DFT results

Crystal  Space group  System  Functional  Remark  Result  experiment
Sn<sub>2</sub>GeSi<sub>5</sub>  Pm  +3% biaxial strain in the (100) plane  r2SCAN  -  E<sub>strain</sub> 21.49 meV per atom; average in-plane stress (tensile positive) 4.579 GPa  -
LiVO2  I41/amd  +1.2% uniaxial strain along [110]  PBE  -  unit cell dimension a 5.834 Å; lattice parameter c 8.325 Å; mass density 4.215 g/cm³; avg. NN distance r<sub>NN</sub> 2.030 Å; smallest first-neighbour distance of vanadium 2.014 Å; distance from vanadium to the furthest atom in its first coordination sphere 2.053 Å  unstrained LiVO2 (R-3m): density 4.4 g/cm³
InBAlN<sub>3</sub>  P2<sub>1</sub>  -  PBEsol  -  electron effective mass m* 0.37 m_0  -
TaMo<sub>5</sub>N<sub>6</sub>  C2/m  +2% biaxial strain in the (001) plane  MACE-MPA-0 (machine-learned potential)  -  E<sub>strain</sub> 16.79 meV per atom; average in-plane stress (tensile positive) 12.44 GPa  -
AuNiSn<sub>2</sub>  P-31m  -  MACE-MPA-0 (machine-learned potential)  without LO-TO splitting  highest optical phonon frequency at Γ 211 1/cm  -
AlB2-type titanium diboride  P6/mmm  at 16 GPa  PW91  -  near-Fermi-level density of states (DOS, window half-width ≈ 0.2 eV) 0.119 states/eV per atom  -
CdZrH6  R-3m  -  SevenNet-l3i5 (machine-learned potential)  -  min. optical phonon freq. at Γ (imag. as negative) -328.3 1/cm  -
SnSi<sub>2</sub>Ge<sub>3</sub>  Cc  +1.5% biaxial strain in the (001) plane, other dimensions held  HSE06@PBE  -  calculated direct band gap 0.763 eV  -
Pb<sub>2</sub>HfTiO<sub>6</sub>  P4/mmm  -  PBEsol  -  enthalpy of formation -2.48 eV atom⁻¹  -
HgMgSeTe  R3m  -  LAK  doubtful: it includes the strain energy of another functional's geometry  enthalpy of formation -0.61 eV atom⁻¹  -
GeGaSbTe4  -  sheet, +2.4% biaxial strain in its plane  rSCAN  doubtful  conduction band minimum below the vacuum level 5.20 eV  -
zinc-blende ZnSe  -  -  WC  -  calculated energy gap 1.00 eV  band gap 2.58 eV (298 K, direct)
CoCu  Pm-3m  -  LDA  -  near-Fermi-level density of states (DOS, window half-width ≈ 0.2 eV) 0.875 states/eV per atom; mean carrier speed at the Fermi energy 3.484 10⁵ m/s; near-E<sub>F</sub> spin polarization -61.72 %; largest local magnetic moment (spin contribution) 1.487 Bohr magnetons  -
Y<sub>2</sub>MnCrO<sub>6</sub>  P-6m2  -  PBEsol  -  mass density 5.165 g/cm³; avg. NN distance r<sub>NN</sub> 1.986 Å; unit cell dimension a 3.506 Å; lattice parameter c 11.50 Å; mean distance between the chromium site and the 5 closest atoms 1.981 Å  -
cadmium diarsenate  C2/m  on the lattice of Zn2As2O7  PBE+D3(BJ)  -  electron effective mass m* 0.32 m_0  -
phenacite-type trigermanium tetranitride  -  +3.6% uniaxial strain along [1-100]  PBEsol  -  cell volume per atom 12.5 A^3/atom  -